Computed values

With r²SCAN, we obtain for Na3Eu(CO3)3 in Ama2, orthorhombic an elastic constant C44 of 33.7 GPa, an elastic constant C55 of 27.2 GPa and an elastic constant C66 of 26.7 GPa.
With r²SCAN, we obtain for Nb12Bi3Sb in Pmmm, orthorhombic an elastic constant C44 of 59.7 GPa, an elastic constant C55 of 59.6 GPa and an elastic constant C66 of 59.2 GPa.
Calculations on MnCr2MoO8 in Cmmm, orthorhombic with r2SCAN+U yield an elastic constant C44 of 128 GPa, an elastic constant C55 of 123 GPa and an elastic constant C66 of 38.1 GPa.
Calculations on SrPdGa4 in Cmcm with r²SCAN yield an elastic constant C44 of 32.1 GPa, an elastic constant C55 of 49.7 GPa and an elastic constant C66 of 31.4 GPa.
With r²SCAN, we obtain for Zr3Ti2Al4 in C2/m, monoclinic an elastic constant C46 of 7.5 GPa.
With r²SCAN, we obtain for caesium arsenate in Pnma, orthorhombic an elastic constant C11 of 46.6 GPa, an elastic constant C12 of 24.1 GPa, an elastic constant C13 of 24.9 GPa, an elastic constant C22 of 43.8 GPa, an elastic constant C23 of 22.3 GPa and an elastic constant C33 of 42.9 GPa.
Calculations on Fe4PtAl5 in P4/mmm, tetragonal with r²SCAN yield an elastic constant C11 of 159 GPa, an elastic constant C12 of 81.5 GPa, an elastic constant C13 of 103 GPa, an elastic constant C33 of 227 GPa, an elastic constant C44 of 114 GPa and an elastic constant C66 of 137 GPa.
Calculations on Sc2Al3 in Fdd2 with r²SCAN yield an elastic constant C44 of 57.3 GPa, an elastic constant C55 of 65.4 GPa and an elastic constant C66 of 23.4 GPa.
With r²SCAN, we obtain for Pd3CuGa in Cmcm an elastic constant C11 of 250 GPa, an elastic constant C12 of 163 GPa, an elastic constant C13 of 107 GPa, an elastic constant C22 of 196 GPa, an elastic constant C23 of 164 GPa and an elastic constant C33 of 250 GPa.
Calculations on Ba4TaP4 in P4_2/nmc, tetragonal with r2SCAN+rVV10 yield an elastic constant C11 of 59.4 GPa, an elastic constant C12 of 44.5 GPa, an elastic constant C13 of 28.3 GPa, an elastic constant C33 of 74.4 GPa, an elastic constant C44 of 17.4 GPa and an elastic constant C66 of 32.1 GPa.
With r2SCAN+rVV10, we obtain for Cs2Mn3S4 in Ibam, orthorhombic an elastic constant C11 of 59.2 GPa, an elastic constant C12 of 20.5 GPa, an elastic constant C13 of 18.2 GPa, an elastic constant C22 of 59.0 GPa, an elastic constant C23 of 22.8 GPa and an elastic constant C33 of 50.8 GPa.
Calculations on Ba3Cu2As4 in C2/m, monoclinic with r2SCAN+rVV10 yield an elastic constant C44 of 25.8 GPa, an elastic constant C55 of 30.7 GPa, an elastic constant C66 of 26.4 GPa, an elastic constant C15 of 0.9 GPa, an elastic constant C25 of -9.2 GPa and an elastic constant C35 of -3.9 GPa.
With r²SCAN, we obtain for MgSnP2O7 in P2_1/c, monoclinic an elastic constant C11 of 126 GPa, an elastic constant C12 of 33.9 GPa, an elastic constant C13 of 31.3 GPa, an elastic constant C22 of 101 GPa, an elastic constant C23 of 20.4 GPa and an elastic constant C33 of 76.3 GPa.
With r²SCAN, we obtain for PbWO3(SeO3) in P-1 an elastic constant C11 of 78.1 GPa, an elastic constant C12 of 42.6 GPa, an elastic constant C13 of 28.1 GPa, an elastic constant C22 of 233 GPa, an elastic constant C23 of 33.6 GPa and an elastic constant C33 of 65.0 GPa.
With r²SCAN, we obtain for Ta2Ga3 in C2/m, monoclinic an elastic constant C11 of 300 GPa, an elastic constant C12 of 85.6 GPa, an elastic constant C13 of 72.4 GPa, an elastic constant C22 of 230 GPa, an elastic constant C23 of 137 GPa and an elastic constant C33 of 237 GPa.
With r2SCAN+rVV10, we obtain for KEuGeS4 in P2_1, monoclinic an elastic constant C11 of 65.7 GPa, an elastic constant C12 of 18.5 GPa, an elastic constant C13 of 12.2 GPa, an elastic constant C22 of 33.2 GPa, an elastic constant C23 of 15.2 GPa and an elastic constant C33 of 38.4 GPa.
With r²SCAN, we obtain for MnNiCuAl in F-43m an elastic constant C11 of 177 GPa, an elastic constant C12 of 133 GPa and an elastic constant C44 of 118 GPa.
With r²SCAN, we obtain for DyZn2 in Imma, orthorhombic an elastic constant C44 of 41.2 GPa, an elastic constant C55 of 58.1 GPa and an elastic constant C66 of 40.4 GPa.
Calculations on Na2CuSi4O10 in P-1, triclinic with r²SCAN yield an elastic constant C44 of 24.7 GPa, an elastic constant C55 of 37.9 GPa, an elastic constant C66 of 39.5 GPa, an elastic constant C14 of -1.2 GPa, an elastic constant C15 of 12.4 GPa and an elastic constant C16 of -9.5 GPa.
Calculations on Lu2Si2O7 in P21/c with r²SCAN yield an elastic constant C11 of 215 GPa, an elastic constant C12 of 121 GPa, an elastic constant C13 of 113 GPa, an elastic constant C22 of 277 GPa, an elastic constant C23 of 95.4 GPa and an elastic constant C33 of 234 GPa.
Calculations on Ca2Ti7O16 in R-3 with r²SCAN yield an elastic constant C11 of 323 GPa, an elastic constant C12 of 151 GPa, an elastic constant C13 of 144 GPa, an elastic constant C33 of 359 GPa, an elastic constant C44 of 121 GPa and an elastic constant C14 of 1.2 GPa.
Calculations on La4RhCu in P2_1/m, monoclinic with r²SCAN yield an elastic constant C46 of -2.9 GPa.
With r²SCAN, we obtain for double perovskite Sr2YBiO6 an elastic constant C11 of 210 GPa, an elastic constant C12 of 101 GPa, an elastic constant C13 of 79.6 GPa, an elastic constant C22 of 219 GPa, an elastic constant C23 of 73.8 GPa and an elastic constant C33 of 231 GPa.
Calculations on MnCr2TiO6 in R3 with r2SCAN+U yield an elastic constant C15 of 2.5 GPa.